First-principles data

We ran r2SCAN+D3(BJ) on the titanium tin platinum sulfide TiSnPtS6 in P3m1 (+5.4% shear strain between [1-100] and [11-20]) and found that its strain energy per atom is 11.19 meV/atom and its τ is 3.234 GPa.